First-principles data

Q: What does r2SCAN give for La substituting for Co at the sevenfold-coordinated CoSi₂(001)/Si(001) interface (areal density 1.69 × 10¹⁴ cm⁻²) (remark: another sort of site lies lower; an idealized interface; this method failed its lab check)?
A: The dopant-induced shift of the electron Schottky barrier is -0.42 eV.

Q: What does r2SCAN give for NiGe(010)/Ge(001) contact with C dopant atoms on interfacial Ge sites (areal density 1.55 × 10¹⁴ cm⁻²) (remark: the Fermi level reaches a band edge; an idealized interface; this method failed its lab check)?
A: The dopant-induced shift of the electron Schottky barrier is 0.00 eV.

Q: What does r2SCAN give for WSi₂(110)/Si(111) contact with Sb dopant atoms on interfacial Si sites (areal density 1.95 × 10¹⁴ cm⁻²) (remark: a nearly equal site gives another shift; the Fermi level reaches a band edge; an idealized interface; this method failed its lab check)?
A: The dopant-induced shift of the electron Schottky barrier is -0.28 eV.

Task: estimate the HSE06 result for Er₃Si₅(112̄1)/Si(001) contact with C dopant atoms on interfacial Si sites (areal density 1.69 × 10¹⁴ cm⁻²) (remark: another sort of site lies lower; a nearly equal site gives another shift; a coarse k-mesh; an idealized interface; the same calculation in r2SCAN failed its lab check).
Answer: dopant-induced shift of the electron Schottky barrier -0.13 eV

Q: What does r2SCAN give for Pd(001)/GaAs(001) interface with Zn on the Ga site (areal density 0.78 × 10¹⁴ cm⁻²) (remark: an idealized interface; this method failed its lab check on Si and Ge)?
A: The dopant-induced shift of the electron Schottky barrier is 0.16 eV.

Q: What does HSE06 give for interfacial gallium impurity on silicon lattice sites, Pt₂Si(001) on Si(001) (areal density 1.69 × 10¹⁴ cm⁻²) (remark: another sort of site lies lower; an idealized interface; the same calculation in r2SCAN failed its lab check)?
A: The dopant-induced shift of the electron Schottky barrier is 0.17 eV.

Task: estimate the r2SCAN result for Y substituting for Co at the sevenfold-coordinated CoSi₂(001)/Si(001) interface (areal density 0.84 × 10¹⁴ cm⁻²) (remark: another sort of site lies lower; an idealized interface; this method failed its lab check).
Answer: dopant-induced shift of the electron Schottky barrier -0.19 eV

Q: What does r2SCAN give for Au(001)/InP(001) interface with Si on the In site (areal density 0.72 × 10¹⁴ cm⁻²) (remark: a nearly equal site gives another shift; the Fermi level reaches a band edge; an idealized interface; this method failed its lab check on Si and Ge)?
A: The dopant-induced shift of the electron Schottky barrier is -0.28 eV.

Task: estimate the r2SCAN result for Ti₅Si₃(0001)/Si(111) contact with S dopant atoms on interfacial Si sites (areal density 0.49 × 10¹⁴ cm⁻²) (remark: another sort of site lies lower; an idealized interface; this method failed its lab check).
Answer: dopant-induced shift of the electron Schottky barrier -0.01 eV

Q: What does r2SCAN give for interfacial Zr_Ti in the C49-TiSi₂(010)/Si(001) contact (areal density 1.69 × 10¹⁴ cm⁻²) (remark: an idealized interface; this method failed its lab check)?
A: The dopant-induced shift of the electron Schottky barrier is 0.01 eV.

Task: estimate the HSE06 result for interfacial selenium impurity on silicon lattice sites, NiSi(001) on Si(001) (areal density 1.12 × 10¹⁴ cm⁻²) (remark: a nearly equal site gives another shift; an idealized interface; the same calculation in r2SCAN failed its lab check).
Answer: dopant-induced shift of the electron Schottky barrier -0.16 eV

Q: What does r2SCAN give for TiSi(001)/Si(111) interface with Y substituted for Ti (areal density 0.49 × 10¹⁴ cm⁻²) (remark: an idealized interface; this method failed its lab check)?
A: The dopant-induced shift of the electron Schottky barrier is 0.02 eV.

Task: estimate the r2SCAN result for Se in place of Si at the interface of C49-TiSi2(021) on Si(110) (0.6×10¹⁴ per cm²) (remark: another sort of site lies lower; an idealized interface; this method failed its lab check).
Answer: dopant-induced shift of the electron Schottky barrier -0.11 eV

Task: estimate the HSE06 result for As_Si at the Ti₃SiC₂(0001)/4H-SiC(0001) interface (areal density 3.05 × 10¹⁴ cm⁻²) (remark: carriers limit the shift; a lone dopant may differ; an idealized interface; the same calculation in r2SCAN failed its lab check on Si and Ge).
Answer: dopant-induced shift of the electron Schottky barrier -0.55 eV

Q: What does r2SCAN give for Au(001)/InP(001) interface with Mg on the In site (areal density 1.43 × 10¹⁴ cm⁻²) (remark: a lone dopant may differ; an idealized interface; this method failed its lab check on Si and Ge)?
A: The dopant-induced shift of the electron Schottky barrier is 0.17 eV.

Q: What does HSE06 give for TaSi₂(101̄0)/Si(001) contact with P dopant atoms on interfacial Si sites (areal density 1.12 × 10¹⁴ cm⁻²) (remark: an idealized interface; the same calculation in r2SCAN failed its lab check)?
A: The dopant-induced shift of the electron Schottky barrier is 0.00 eV.